Calculated properties

r2SCAN+rVV10 run on V_O defect in the interface region of a-Y₂O₃ on a-SiO₂, 0.7 Å into the amorphous Y2O3 from interface 1, total charge 0, reaction: the O vacancy + H2 → 2 H on its cations (remark: one path at one site in one model; the H2 is bound to the site; not checked against measurements) finished: reverse activation energy = 1.22 eV
DD-PBE0 on HSE06 geometries run on monoclinic ZrO₂ (space group P2₁/c), Ga_Zr-N_O complex, charge +3, spin 1/2, on the O site with 3 Zr at a mean 2.09 Å, about C1 symmetry, nucleus: Zr with 7 O at 2.03 to 2.43 Å, 3.44 Å from the atom with the most spin (remark: the isotropic part lacks core polarization) finished: axial hyperfine parameter b of ⁹¹Zr (defined by A∥ = a + 2b) = -1.15 MHz
r2SCAN meta-GGA run on a-InZnO (In:Zn = 2:1), In atom (bonded to 6 O; 2.75 Å from the defect) (the lower in coupling of 2 such) at interstitial H (charge -1; as a hydroxyl; nearest metals In at 2.4 Å, In at 2.7 Å, In at 2.7 Å, In at 2.8 Å and Zn at 2.8 Å) (remark: such values missed their lab check, which had only other elements; a learned potential made the glass; the structure isn't a minimum in HSE06; it may ionize in a larger cell; metals trap two of the electrons, and in HSE06 such forms are almost never as stable as charge +1) finished: ¹¹⁵In nuclear quadrupole coupling constant (C_Q) = -174 MHz, electric field gradient asymmetry parameter = 0.53
r2SCAN meta-GGA run on Ta₂AlC (space group P6₃/mmc), point defect Zr_Ta finished: magnetic moment on the Zr atom = 0 μ_B, defect relaxation volume = 4.7 Å³, shortest Zr-C interatomic distance = 2.25 angstrom, shortest Zr-Al interatomic distance = 2.86 angstrom
r2SCAN meta-GGA run on MgO (space group Fm-3m), interstitial Pd, in the lowest form on its migration path (remark: not checked against measurements) finished: lowest principal value of the force dipole tensor at defect charge q = 0 (positive when it dilates the crystal) = 22.3 eV, second-largest principal component of the elastic dipole tensor for charge state 0 (positive if the defect expands the lattice) = 35.4 eV, maximum eigenvalue of the elastic dipole tensor P_ij for q = 0 (positive = expansive) = 44.4 eV
HSE06 on r2SCAN geometries run on a-InGaO (In:Ga = 3:1), Ga atom (bonded to 4 O at 1.82 to 1.86 Å), defect-free, quenched sample 8 (remark: such values missed their lab check; a learned potential made the glass; the sign means little, as η is near 1) finished: ⁷¹Ga quadrupolar coupling constant C_Q = 10.1 MHz
harmonic transition-state theory on optB88-vdW//rev-vdW-DF2 run on reaction Ru(C6H6)(chd)* → Ru(C6H6)* + chd* on Al-terminated RuAl(100) precovered with 4.3 C2H5 per nm², 1.61 nm² cell, chd: 1,3-cyclohexadiene (remark: the same calculation in rev-vdW-DF2 missed its lab check on clean surfaces' barriers; only an estimate, as no saddle converged; may be too fast, as any rise to the separated fragments isn't counted) finished: log10 k_fwd (s⁻¹) at 200 °C = -43.3, log10 k_fwd (s⁻¹) at 300 °C = -33.8, log10 k_fwd (s⁻¹) at 400 °C = -27.2, log10 of the reactive sticking coefficient at 300 °C, neglecting site blocking by the layer = -45.3
HSE06 on r2SCAN geometries run on heavily doped SiGe (F-43m) with 3.12% substitution of Ge by S ([S] = 7.3×10²⁰ cm⁻³), ordered alloy, periodic array of neutral dopants, at the undoped r2SCAN lattice, site symmetry -43m, no spin-orbit coupling (remark: not checked against measurements; another form is close in energy, and other methods may prefer it; its carriers are neither clearly free nor bound) finished: VBM shift upon doping, with host-core alignment = -0.099 eV, spectral weight retained by the valence band edge = 96 %, proportion of the VBM wavefunction residing on S = 1.4 %
HISS run on F on N's site near the interface of Si3N4 on the polar faces of GaN, 3.2 Å into the GaN from interface 1, the Ga face, (0001), of GaN against Si3N4 (remark: one site in one model; a metastable level in HSE06; the same calculation in HSE06 missed its lab check) finished: Fermi level position above the GaN VBM where the stable charge state changes between +2 and +1 = 3.13 eV, Fermi level position above the GaN VBM where the stable charge state changes between +1 and 0 = 2.86 eV
r2SCAN-D4//ωB97X-D3(BJ) (ωB97X-V for some structures) run on gas-phase oxidative addition Ru(PhEt) + HF → RuH(PhEt)F, PhEt: ethylbenzene (remark: the same calculation in ωB97M-V missed its lab check on transition metals' reaction enthalpies) finished: H(products) − H(reactants) at 298 K = -202.1 kJ/mol
r2SCAN meta-GGA run on a-InGaZnO (In:Ga:Zn = 1:2:1), O atom (bonded to 1 In, 2 Ga and 1 Zn at 1.94 to 2.10 Å) (the higher in coupling of 2 such), defect-free, quenched sample 8 (remark: such values missed their lab check; a learned potential made the glass; the sign means little, as η is near 1) finished: ¹⁷O C_Q = -2.07 MHz, electric field gradient asymmetry parameter = 0.99
r2SCAN+rVV10 run on α-Al₂O₃(0001) hydroxylated to 15.3 bridging OH/nm², reaction O-H* + Ti(C5Me5)(OMe)3 → O-Ti(C5Me5)(OMe)2* + MeOH (first ligand exchange), 1.37 nm² cell (remark: not checked against measurements) finished: adsorption energy E_ads of the reactant (negative = exothermic) = -1.12 eV, reaction energy from separated reactants to separated products at the most favorable site found = -0.14 eV
HSE06 ΔSCF on r2SCAN+rVV10 geometries run on Si(100)-(2×1), with one OH and one H on each dimer, and every OH on the same side of the row, C atom (in C12H31MoN4; bonded to 3 H and C; one of 6 alike) of reacted Mo(NtBu)2(NMe2)2 (turned into C12H31MoN4 (with H from the slab, on O)), coverage 0.42 per nm² (remark: its lab check passed, but had no case like this; the surface is metastable, as it has a lower form; other products may be lower) finished: E_B(C 1s) (adsorbate-free surface E_vac = 0, calibrated to one experimental line) = 289.69 eV
r2SCAN meta-GGA run on a-InGaO (In:Ga = 1:1), O atom (bonded to 1 In and 2 Ga at 1.81 to 2.12 Å), defect-free, quenched sample 7 (remark: such values missed their lab check; a learned potential made the glass) finished: ¹⁷O C_Q = 5.40 MHz, electric field gradient asymmetry parameter = 0.33
r2SCAN meta-GGA run on Ga₂O₃ (space group R3̄c), corundum-type structure, in tension along [2-1-10], other stresses relaxed finished: separation of the gallium–oxygen neighbours most extended by the load at 0% applied tensile strain = 2.076 angstrom, separation of the gallium–oxygen neighbours most extended by the load at 1% applied tensile strain = 2.089 angstrom, separation of the gallium–oxygen neighbours most extended by the load at 2.5% applied tensile strain = 2.109 angstrom, separation of the gallium–oxygen neighbours most extended by the load at 5% applied tensile strain = 2.150 angstrom, separation of the gallium–oxygen neighbours most extended by the load at 7.5% applied tensile strain = 2.203 angstrom, separation of the gallium–oxygen neighbours most extended by the load at 10% applied tensile strain = 2.269 angstrom
r2SCAN+rVV10 run on HNMe2 adsorbed on Pt(111), with a quarter layer of O in fcc hollows (2×2), coverage 0.94 per nm², intact finished: shortest N-Pt bond length between adsorbate and surface = 2.18 angstrom, largest adsorption-induced change in C-N bond length = 0.030 angstrom